Computed values

Formula  Space group  System  Functional  Remark  Result
free sheet of graphene  -  one impact of a neutral 25 eV Ar atom, incident along the normal, aimed at a point 0.1 Å from the highest C atom, on a line that passes 0.10 Å from C at the top and 1.36 Å from C at the top, slab at 0 K, depths below the host's highest atom, negative above it  r2SCAN molecular dynamics  one trajectory, not a mean  depth of the impinging particle after 71.9 fs of simulation time -1.28 Å; depth of the impinging particle after 95.3 fs of simulation time -1.89 Å
c-indium(III) oxide  -  O_i-H_i associate, total spin moment of 1 μB in the +2 charge state and 0 μB in the +1 charge state, with a metastable structure in the +2 charge state  HSE06  the pair isn't bound at some charges; such energies were too low in their lab check  photon energy of vertical emission on electron capture at charge +2, if radiative 0.76 eV
hydroxylated m-ZrO2(-111) at a bridging OH coverage of 4.5 nm⁻²  -  C atom (in C12H10Co2O6; bonded to O and Co; one of 5 alike) of reacted dicobalt hexacarbonyl tert-butylacetylene (rearranged), surface concentration Γ = 0.75 nm⁻²  HSE06 ΔSCF on r2SCAN+rVV10 geometries  not checked against measurements; other products may be lower; less sure, as electrons probably drifted into a level that the hole pulls down  core-level C 1s binding-energy shift (relative to C bonded to O and Co in gaseous CCTBA, a mean over 6 such atoms) -0.93 eV
As dangling bond (backed by one As, one Ga and one In) with added SH near the interface of Al2O3 on As-terminated In0.5Ga0.5As(001)  -  bottom As-terminated (001) In0.5Ga0.5As/Al2O3 interface #2, site 1.3 Å into In0.5Ga0.5As  r2SCAN  one site in one model; shallow levels aren't counted; a lower structure may be missing; the passivant also bonds to other atoms; a nearby site is lower; a lower state of another sort isn't counted  charge state stable throughout the band gap of In0.5Ga0.5As 0.00 e
ZrCl4 adsorbate on a clean ZrN(100) substrate  -  molecular adsorbate, areal density 0.73 nm⁻²  rev-vdW-DF2  the same calculation in r2SCAN+rVV10 missed its lab check  electronic adsorption energy ΔE_ads, exothermic negative -4.72 eV
amorphous Ga-Zn-O with Ga:Zn = 5:1  -  Ga atom (bonded to 4 O; to 5 O without the defect; 2.39 Å from the defect) at an O vacancy (charge 0; the missing O was bonded to 3 Ga; nearest metals Ga at 1.5 Å, Ga at 1.7 Å, Ga at 2.4 Å, Ga at 3.1 Å and Ga at 3.4 Å)  LAK on r2SCAN geometries  such values missed their lab check; a learned potential made the glass  C_Q(⁷¹Ga) -25.8 MHz
CuAl2  I4/mcm  C16 structure, in tension along [100], other stresses relaxed  r2SCAN  -  spacing of the Al-Al neighbours stretched most by the load at 0% strain in tension 3.069 Å; spacing of the Al-Al neighbours stretched most by the load at 1% strain in tension 3.082 Å; spacing of the Al-Al neighbours stretched most by the load at 2.5% strain in tension 3.104 Å; spacing of the Al-Al neighbours stretched most by the load at 5% strain in tension 3.141 Å; spacing of the Al-Al neighbours stretched most by the load at 7.5% strain in tension 3.182 Å; spacing of the Al-Al neighbours stretched most by the load at 8.1% strain in tension 3.198 Å
aluminum nitride (AlN)  -  Ca_Al-B_Al associate, charge +1, spin 1, about C1 symmetry, nucleus: Al with 4 N at 1.84 to 1.92 Å, 1.88 Å from the atom with the most spin  DD-PBE0 on HSE06 geometries  -  quadrupole coupling constant CQ(²⁷Al) -8.73 MHz; ∫(ρ↑ − ρ↓) dV over the atom's Voronoi cell 0.001 electrons
bare (110)-oriented molybdenum surface  -  C atom (bonded to N and 3 C) of intact adsorbed tBuNH2, surface concentration Γ = 0.89 nm⁻²  PBEsol ΔSCF on r2SCAN+rVV10 geometries  not checked against measurements  core-level C 1s binding-energy shift (relative to C bonded to N and 3 C in gaseous tBuNH2, after adding the adsorbate-free surface's work function) -0.22 eV
bare (110)-oriented tantalum surface  -  ordered monolayer of the carboxylic acid C13H23F3O2 (R-COOH → RCOO* + ½ H2, R = 12,12,12-trifluorododecyl), 3.26 molecules per square nanometre, with 1 in the computational cell  BEEF-vdW on rev-vdW-DF2 geometries  not checked against measurements; a carboxylate has bent over, and binds through its carbon too  monolayer formation energy per molecule from the uncoated substrate and the vapor (negative values favorable) -4.11 eV
Ruddlesden-Popper phase Sr4Hf3O10  -  (001) film, 0% epitaxial strain, P21/c structure  DD-PBE0 on r2SCAN+rVV10 geometries  not checked against measurements; the Ruddlesden-Popper cell can't hold tilts that may lower it  theoretical energy band gap 6.43 eV
F-exchanged α-quartz SiO2(0001) (9.7 geminal silanols per nm², 9.7 OH→F exchanges per nm²)  -  one impact of a neutral 25 eV Ar atom, normal incidence aimed 1.19 Å from F and 1.39 Å from Si, the first 1.3 Å above the top and the second at the top, slab at 0 K, host's highest atom as depth zero with negative values above it  r2SCAN molecular dynamics  one trajectory, not a mean  Ek(slab) after 34.1 fs 6.15 eV; Ek(slab) after 42.3 fs 4.54 eV; Ek(slab) after 97.7 fs 9.25 eV; Ek(slab) after 161.6 fs 8.77 eV; Ek(slab) after 211.7 fs 7.11 eV; Ek(slab) after 241.1 fs 7.20 eV